Computed values

HSE run on Ta6NbMo (space group Cmmm) finished: DOS within ~0.4 eV of EF = 1.018 states/eV per atom
r²SCAN run on AgAu₂RhMg₄ (space group R-3m), neutral Rh-on-Mg antisite defect (Rh_Mg) (next to 3 Ag, 4 Au, 6 Mg and 1 Rh), 32-atom cell, from the pure elements (remark: doubtful) finished: formation enthalpy = 1.33 eV
HSE run on Y3LuSc4In2N10 (space group C2) finished: D_calc = 6.444 g/cm³, avg. NN distance rNN = 2.289 angstrom, lattice parameter a = 5.700 angstrom, lattice constant b = 16.60 angstrom, lattice constant c = 5.729 angstrom, lattice parameter β (conventional cell) = 109.5 deg
r²SCAN run on ordered Hf₀.₂₅Zr₀.₇₅N (space group P-6m2), neutral Zr vacancy (V_Zr) (site 1 of 2), 32-atom cell finished: DOS within ~0.4 eV of EF = 0.257 states/eV per atom
vdW-DF3-opt1 run on YNi3Cu2 (space group P6/mmm) finished: DOS within ~0.4 eV of EF = 0.759 states/eV per atom
GGA-PBEsol run on RbHS (space group Cmcm), neutral Rb vacancy, 24-atom cell, from the pure elements finished: formation enthalpy = 3.66 eV
LDA run on CmPd₃ (111) (space group Pm-3m), 9.4 Å film (remark: not the ground state) finished: magnetic moment = 1.75 μB per atom
GGA-PBEsol run on UCu2Si2 (space group I4/mmm), (100) surface, 3.9 Å film finished: electron work function = 4.08 eV
HSE run on Hg₂MgS₃ (space group Cmc2₁) finished: calculated band gap Eg = 1.73 eV
LAK run on cubic Y2O3 (space group Ia-3), V substituting for Y (site 1 of 2), 1 in 16 finished: calculated maximum bandgap in the neighbourhood of the Fermi energy = 2.161 eV, calculated energy gap between occupied and unoccupied states = 0.000 eV [experiment: undoped Y2O3 (Ia-3): band gap = 5.6 eV (approximate)]
r²SCAN run on AgPd₄La₂Si₃ (space group P-4m2), Li incorporated on the Pd sublattice (Li_Pd) (site 2 of 3), 1 in 16 finished: DOS within ~0.4 eV of EF = 0.530 states/eV per atom
GGA-PBEsol run on Ru₄Ca₃Ge₄ (space group I-43m), Si incorporated on the Ge sublattice (Si_Ge), 1 in 12 finished: substitution energy = -0.42 eV
SOGGA run on inverse Heusler AlCoFe₂, Ge incorporated on the Al sublattice (Ge_Al), 1 in 8 (remark: doubtful: the average over energy may be far from the value at the Fermi level itself, and can even change the other way) finished: spin polarization P close to the Fermi level = -7.49 %
r²SCAN run on BaNi3Zn2 (space group P6/mmm), neutral Zn vacancy, 36-atom cell finished: DOS within ~0.4 eV of EF = 0.509 states/eV per atom
HSE run on InPdPt (space group C2/m), neutral Pt vacancy (V_Pt) (next to 4 In, 6 Pd and 2 Pt), 36-atom cell finished: DOS within ~0.4 eV of EF = 0.249 states/eV per atom
GGA-PBEsol run on Ga₅CoIr₆ (001) (space group Immm), 6.4 Å film finished: γ_surf = 1.61 J m⁻²
r²SCAN run on SnRbCsI₆ (space group F-43m) finished: lattice parameter a = 11.78 angstrom
HSE run on FeNaCs₂Br₆ (space group I4/mmm), neutral He at an interstitial site (Heᵢ), 30-atom cell, from the pure elements (remark: not the ground state; doubtful: it includes the strain energy of another functional's geometry) finished: formation enthalpy = 0.46 eV
r²SCAN run on CoPTe (010) (space group Pca2₁), 5.8 Å film finished: γ_surf = 0.57 J m⁻²
EAM (force field) run on Ti2CoCu (space group P4mm) finished: modulus of rigidity (Hill average) = 33.76 GPa, modulus of elasticity (Hill average) = 92.51 GPa, single-crystal elastic constant C11 = 125.5 GPa, single-crystal elastic constant C12 = 115.0 GPa, single-crystal elastic constant C13 = 112.6 GPa, single-crystal elastic constant C33 = 138.3 GPa
GGA-PBEsol run on Ni₃Al₅Co₄Ta₂Ti₂ (space group Cm) finished: average volume per atom = 13.1 Å^3/atom
MACE-MPA-0 (machine-learned potential) run on InScF₄ (space group P-1), Ti incorporated on the Sc sublattice (Ti_Sc), 1 in 6 finished: substitution energy = 2.45 eV
r2SCAN+SOC run on Ta4NbMo2C7 (space group Cm) finished: DOS within ~0.4 eV of EF = 0.384 states/eV per atom
HSE run on LaBi3, (100) film, about 9 Å thick ({110} on the underlying tetragonal axes), with Mg for the outermost Bi finished: calculated band gap Eg = 0.00 eV
optB88-vdW run on ordered HfS₀.₆SeTe₀.₄ (space group P3m1), Br incorporated on the Se sublattice (Br_Se) (site 2 of 5), 1 in 15 finished: DOS within ~0.4 eV of EF = 0.237 states/eV per atom
GGA-PBEsol run on ordered Mg₀.₂₅Zn₀.₇₅S₀.₅Se₀.₅ (space group Pm) finished: D_calc = 4.247 g/cm³, avg. NN distance rNN = 2.366 angstrom, lattice parameter a = 5.580 angstrom, lattice constant b = 3.940 angstrom, lattice constant c = 7.868 angstrom, lattice parameter β (conventional cell) = 90.07 deg
HSE run on zirconium monosulfide (ZrS) (space group P4/nmm), Mg incorporated on the Zr sublattice (Mg_Zr), 25% Mg finished: DOS within ~0.4 eV of EF = 0.196 states/eV per atom
r²SCAN run on ordered Hf₀.₅Zr₀.₅GeO₄ (space group Pm), neutral H at an interstitial site (Hᵢ), 24-atom cell finished: calculated maximum bandgap in the neighbourhood of the Fermi energy = 2.812 eV, calculated energy gap between occupied and unoccupied states = 0.000 eV
MACE-MPA-0 (machine-learned potential) run on RhMgSr₂O₆ (space group I4/m) (remark: not the ground state) finished: lowest q = 0 optical phonon frequency ν_opt (minus sign if imaginary) = 25.19 1/cm
BEEF-vdW run on Zn₉Ru₂La₃ (space group C2/m), Ca incorporated on the La sublattice (Ca_La) (17-fold site), 1 in 6 finished: DOS within ~0.4 eV of EF = 0.647 states/eV per atom
rVV10 run on Bi4STe5 (space group P1), Ge substituting for Bi (site 4 of 4), 1 in 12 (remark: doubtful) finished: substitution energy = 0.54 eV
GGA-PBEsol run on aluminum orthoarsenate (AlAsO₄) (space group Cmmm), (100)-oriented surface, 15.0 Å film finished: electron work function = 7.66 eV